1. near-interfacial V_O in an amorphous HfO$_{2}$/SiO$_{2}$ bilayer, both layers amorphous, z = 1.2 Å into amorphous HfO$_{2}$, with z = 0 at interface 1: TASK (remark: one site in one model; a nearby site is lower; a lower state of another sort isn't counted; a lower structure may be missing; the same calculation in HSE06 missed its lab check) (+2/0) charge transition level above the VBM of amorphous HfO$_{2}$ 3.49 eV